Calculations on S at the Si site with added H near the SiO₂/Si(001) interface, interface structure 3 (3.7 Å on the silicon side of interface no. 1) with TASK (remark: one site in one model; one charge is only metastable; the same calculation in HSE06 missed its lab check) yield a thermodynamic transition level ε(0/-1) relative to the Si valence band maximum of 1.19 eV. Calculations on an O vacancy with added F near the interface of HfO2 on Si(001) (1.1 Å into the amorphous HfO2 from interface 1, the upper (001) face of Si against HfO2) with HISS (remark: one site in one model; a metastable level in HSE06; includes a wider rearrangement of the stack; the same calculation in HSE06 missed its lab check) yield a thermodynamic transition level ε(0/-1) relative to the Si valence band maximum of 0.53 eV.